DFT results

1. Ba₂MnSbO₆ (space group No. 139): HSE06 calculated band gap 1.70 eV
2. CeRhSi₂ (space group No. 63): r²SCAN magnetic moment 0.00 Bohr magnetons per atom
3. B3C2N3 (space group Imm2): r²SCANh magnetic moment 0.00 Bohr magnetons per atom
4. K₂Ra₂V₃F₁₂ (space group No. 156), transition: Curie: r²SCAN linear response paramagnetic Curie temperature θp from linear-response theory -584 K, spin-wave bandwidth (linear response) 63 meV